Computed values

rhombohedral NiLa2Si (R3m) by r²SCAN -> V/N 28 Å³/atom
tetragonal BiPt5Pd (P4/mmm) by r²SCAN -> V/N 18 Å³/atom
orthorhombic Al2CaBa (Cmcm) by r²SCAN -> V/N 37 Å³/atom
tetragonal In4AgNi (P4/mmm) by r²SCAN -> V/N 22 Å³/atom